Within a mean-field microkinetic model on optB88-vdW//rev-vdW-DF2 (worse than guessing on published processes), thermal ALD of Mo on Mo(321) from Mo((CH3)3CN)2(N(CH3)2)2, then O3, then H2 (doses: 10 Pa for 2 s then 100 Pa for 10 s then 100 Pa for 10 s, with 5 s purges) (remark: this model missed its lab check; every site acts as a step edge in the model; the model has no sink for the precursor's carbon, so any that stays limits growth; saturation is unsure, as dense layers rebuild the surface) is found to have a lowest temperature of the ALD window (scanned from 50 to 400 °C) of 375 °C.
thermal ALD of Rh on Rh(211) from Rh(cod)Cp, then H2 (doses: 10 Pa for 2 s then 100 Pa for 10 s, with 5 s purges, cod: 1,5-cyclooctadiene) was studied in a mean-field microkinetic model on rev-vdW-DF2 (worse than guessing on published processes) (remark: this model missed its lab check; every site acts as a step edge in the model; the precursor already loosens a ligand as it lands; the model has no sink for the precursor's carbon, so any that stays limits growth; rests on which adsorbates are assumed to crowd each other; the precursor may go on decomposing, so the real window may end far lower; the film may be impure; near this end, the cycles swing, perhaps falsely, and their mean is taken), where its lowest temperature of the ALD window (scanned from 50 to 400 °C) equals 325 °C.
thermal Ru ALD on Ru(10-15) (Ru(acac)3 + N2H4) (doses: 10 Pa for 2 s then 100 Pa for 10 s, with 5 s purges, acac: acetylacetonate) was studied in a mean-field microkinetic model on RPBE//rev-vdW-DF2 (worse than guessing on published processes) (remark: this model missed its lab check; every site acts as a step edge in the model; the precursor already loosens a ligand as it lands; the model has no sink for the precursor's carbon, so any that stays limits growth), where its lowest temperature of the ALD window (scanned from 50 to 400 °C) equals 400 °C.